Relaxed structures from a DFT study of vanadium (V, which isn't a vacancy) on Zr's site in ZrO2 (P21/c)

They can include metastable forms and reference structures, such as a clean host or a free molecule. Learned potentials proposed many of the starting structures, and made any amorphous part.

A periodic cell (O96VZr47, net moment 1 μB), relaxed in r2SCAN:
144
Lattice="-4.2817 -10.4501 -5.2588 4.2817 -10.4501 5.2588 -11.1779 5.2251 5.2588" pbc="T T T"
Zr -3.382 -10.229 -3.734
O -4.958 -9.105 -2.754
O -4.49 -11.788 -2.511
O -4.48 -6.568 -2.515
O -2.624 -14.786 -1.821
O -7.815 -9.568 -1.828
O -2.621 -9.559 -1.827
O -2.625 -4.341 -1.825
Zr -6.079 -10.667 -1.544
Zr -6.063 -5.45 -1.527
Zr -3.819 -13.283 -1.097
Zr -3.821 -8.058 -1.106
Zr -8.998 -8.046 -1.138
O -2.118 -17.388 -0.797
O -7.248 -12.187 -0.811
O -2.096 -12.179 -0.809
O -12.4 -6.955 -0.814
O -7.247 -6.966 -0.82
O -2.099 -6.943 -0.798
O -0.233 -19.628 -0.13
O -5.387 -14.425 -0.113
O -0.236 -14.41 -0.116
O -10.551 -9.178 -0.122
O -5.398 -9.183 -0.126
O -0.237 -9.179 -0.116
O -10.54 -3.965 -0.119
O -5.398 -3.956 -0.118
O -0.242 -3.956 -0.114
O -4.924 -11.722 0.117
O -10.07 -6.497 0.124
O -4.92 -6.495 0.119
O -3.072 -13.949 0.816
O -8.223 -8.719 0.805
O -3.064 -8.723 0.804
O -13.356 -3.507 0.79
O -8.218 -3.488 0.816
O -3.064 -3.506 0.811
Zr -1.34 -18.065 1.095
Zr -6.486 -12.843 1.106
Zr -1.352 -12.846 1.107
Zr -11.646 -7.618 1.107
Zr -6.502 -7.626 1.093
Zr -1.342 -7.616 1.109
Zr -11.638 -2.39 1.101
Zr -6.486 -2.393 1.1
Zr -1.356 -2.377 1.112
Zr -4.28 -15.492 1.532
Zr 0.898 -15.459 1.525
Zr -9.399 -10.226 1.523
Zr -4.256 -10.232 1.52
Zr 0.896 -10.225 1.528
Zr -9.404 -5.003 1.529
Zr -4.255 -5.01 1.53
Zr 0.893 -4.997 1.534
Zr -4.312 0.273 1.514
O -2.531 -16.556 1.817
O -7.677 -11.337 1.823
O -2.532 -11.326 1.817
O -12.835 -6.107 1.823
O -7.674 -6.1 1.816
O -7.681 -0.879 1.812
O -2.551 -0.872 1.814
O -2.552 -6.14 1.862
O -5.835 -14.331 2.51
O -0.675 -14.332 2.512
O -10.973 -9.107 2.513
O -5.833 -9.111 2.51
O -0.681 -9.102 2.511
O -10.976 -3.872 2.514
O -5.825 -3.88 2.512
O -0.686 -3.879 2.521
O -5.88 1.408 2.474
O -10.505 -11.8 2.747
O -5.348 -11.794 2.749
O -0.2 -11.792 2.748
O -10.49 -1.327 2.744
O -5.36 -1.33 2.743
O -5.343 -16.996 2.759
O -10.503 -6.567 2.751
O -5.347 -6.577 2.756
O -0.207 -6.558 2.774
O -8.629 -14.823 3.399
O -3.508 -14.805 3.445
O -8.639 -9.571 3.446
O -3.503 -9.562 3.443
O 1.649 -9.561 3.44
O -3.506 -4.354 3.449
O -8.649 -4.348 3.445
O -8.663 0.878 3.441
Zr -6.897 -15.916 3.736
Zr -12.083 -10.679 3.735
Zr -6.914 -10.669 3.734
Zr -1.773 -10.664 3.742
Zr -12.078 -5.444 3.736
Zr -6.926 -5.45 3.732
Zr -12.079 -0.216 3.734
Zr -6.919 -0.194 3.721
Zr -1.778 -5.449 3.76
Zr -9.824 -13.299 4.141
Zr -4.692 -2.827 4.15
Zr -4.685 -13.287 4.154
Zr 0.459 -13.282 4.154
Zr -9.842 -8.061 4.158
Zr -4.674 -8.053 4.156
Zr 0.428 -8.062 4.183
Zr -9.834 -2.826 4.158
Zr -9.848 2.399 4.162
O -8.104 -12.192 4.438
O -2.965 -12.184 4.446
O 2.188 -12.184 4.446
O -8.104 -6.967 4.448
O -8.108 -1.725 4.444
O -2.97 -6.955 4.535
O -1.131 -9.182 5.133
O -6.257 -3.963 5.143
O -6.19 -9.174 5.162
O -10.935 -11.727 5.369
O -5.785 -11.714 5.381
O -0.638 -11.717 5.375
O -0.73 -6.551 5.431
O -10.939 -6.497 5.379
O -5.776 -6.5 5.384
O -10.943 -1.27 5.386
O -5.778 -1.267 5.376
O -10.946 3.959 5.378
O -9.075 -8.727 6.066
O -3.792 -8.694 6.096
O 1.224 -8.723 6.064
O -9.083 -3.492 6.067
O -3.92 -3.516 6.06
O -9.09 1.734 6.071
V -2.332 -7.553 6.301
Zr -7.363 -7.614 6.37
Zr -7.362 -2.384 6.359
Zr -5.097 -10.225 6.797
Zr -5.121 -5.008 6.767
O -3.319 -6.18 7.024
O -8.553 -11.34 7.079
O -8.55 -6.103 7.076
O -8.556 -0.88 7.08
O -6.697 -9.101 7.769
O -6.684 -3.889 7.756
O -6.213 -6.565 8.003
Zr -7.807 -5.44 8.991

A periodic cell (O96VZr47, charge -1, net moment 2 μB), relaxed in r2SCAN:
144
Lattice="-4.2817 -10.4501 -5.2588 4.2817 -10.4501 5.2588 -11.1779 5.2251 5.2588" pbc="T T T"
Zr -3.406 -10.238 -3.765
O -4.964 -9.11 -2.74
O -4.479 -11.787 -2.523
O -4.472 -6.576 -2.512
O -2.629 -14.796 -1.815
O -7.786 -9.573 -1.806
O -2.633 -9.574 -1.82
O -2.63 -4.362 -1.812
Zr -6.057 -10.672 -1.525
Zr -6.041 -5.437 -1.528
Zr -3.822 -13.282 -1.113
Zr -8.97 -8.056 -1.101
Zr -3.811 -8.064 -1.104
O -2.087 -17.405 -0.812
O -7.247 -12.187 -0.808
O -2.089 -12.185 -0.817
O -12.388 -6.967 -0.82
O -7.24 -6.954 -0.811
O -2.083 -6.969 -0.813
O -0.259 -19.649 -0.115
O -5.393 -14.404 -0.122
O -0.241 -14.406 -0.12
O -10.545 -9.183 -0.116
O -5.393 -9.181 -0.113
O -0.239 -9.18 -0.116
O -10.545 -3.959 -0.119
O -5.386 -3.951 -0.115
O -0.241 -3.958 -0.123
O -4.917 -11.719 0.115
O -10.065 -6.494 0.119
O -4.91 -6.491 0.119
O -3.065 -13.937 0.808
O -8.218 -8.713 0.817
O -3.062 -8.718 0.819
O -13.377 -3.497 0.811
O -8.215 -3.496 0.812
O -3.056 -3.481 0.812
Zr -1.328 -18.088 1.095
Zr -6.499 -12.849 1.105
Zr -1.335 -12.84 1.106
Zr -11.654 -7.614 1.103
Zr -6.488 -7.614 1.103
Zr -1.326 -7.625 1.106
Zr -11.656 -2.393 1.094
Zr -6.485 -2.396 1.103
Zr -1.335 -2.351 1.06
Zr -4.241 -15.46 1.521
Zr 0.898 -15.456 1.526
Zr -9.411 -10.23 1.529
Zr -4.258 -10.23 1.53
Zr -9.41 -5.005 1.528
Zr -4.244 -4.995 1.521
Zr 0.897 -4.995 1.523
Zr -4.257 0.222 1.529
Zr 0.936 -10.24 1.568
O -2.513 -16.548 1.814
O -7.68 -11.323 1.817
O -2.533 -11.33 1.818
O -12.83 -6.094 1.807
O -7.685 -6.11 1.826
O -2.519 -6.101 1.809
O -7.682 -0.878 1.815
O -2.538 -0.873 1.833
O -5.822 -14.334 2.509
O -0.669 -14.33 2.506
O -10.983 -9.104 2.513
O -5.831 -9.104 2.515
O -0.661 -9.116 2.517
O -10.982 -3.88 2.51
O -5.828 -3.883 2.515
O -0.672 -3.875 2.506
O -5.831 1.347 2.513
O -5.344 -17.019 2.745
O -5.355 -11.796 2.749
O -5.351 -6.568 2.748
O -0.192 -6.579 2.744
O -10.505 -1.344 2.747
O -10.507 -11.797 2.75
O -0.208 -11.793 2.751
O -10.506 -6.566 2.752
O -5.356 -1.345 2.752
O -8.643 -14.794 3.442
O -3.494 -14.796 3.443
O -8.655 -9.565 3.447
O -3.502 -9.574 3.444
O -8.651 -4.344 3.44
O -3.498 -4.349 3.441
O -8.662 0.883 3.445
O 1.691 -9.588 3.464
Zr -6.928 -15.899 3.727
Zr -12.079 -10.672 3.733
Zr -6.939 -10.68 3.743
Zr -1.773 -10.672 3.737
Zr -12.086 -5.439 3.734
Zr -6.926 -5.447 3.737
Zr -1.763 -5.449 3.727
Zr -12.077 -0.222 3.735
Zr -6.941 -0.218 3.735
Zr 0.499 -8.092 4.149
Zr -9.873 2.431 4.148
Zr -9.885 -13.324 4.157
Zr -4.689 -13.286 4.155
Zr 0.517 -13.25 4.158
Zr -9.844 -8.052 4.165
Zr -4.695 -8.06 4.161
Zr -9.844 -2.836 4.158
Zr -4.69 -2.837 4.164
O -8.128 -12.19 4.445
O -2.966 -12.184 4.448
O 2.203 -12.159 4.443
O -2.962 -6.961 4.44
O -8.117 -1.738 4.449
O -8.128 -6.939 4.473
O -6.266 -9.186 5.146
O -1.112 -9.184 5.14
O -6.27 -3.96 5.147
O -10.939 -11.721 5.376
O -5.789 -11.724 5.378
O -0.639 -11.715 5.383
O -10.937 -6.494 5.388
O -5.788 -6.498 5.377
O -0.633 -6.489 5.374
O -10.936 -1.268 5.377
O -5.789 -1.27 5.383
O -10.924 3.957 5.352
O -9.095 -8.711 6.082
O -3.934 -8.716 6.071
O 1.203 -8.7 6.089
O -9.087 -3.495 6.073
O -3.943 -3.49 6.078
O -9.096 1.745 6.075
Zr -7.367 -7.598 6.395
Zr -2.204 -7.611 6.356
Zr -7.362 -2.4 6.377
Zr -5.127 -10.226 6.79
Zr -5.153 -5.013 6.811
O -8.549 -11.327 7.074
O -8.543 -6.116 7.141
O -3.397 -6.103 7.073
O -8.551 -0.875 7.074
O -6.706 -9.1 7.775
O -6.714 -3.885 7.782
O -6.218 -6.548 8.002
V -7.797 -5.445 8.933
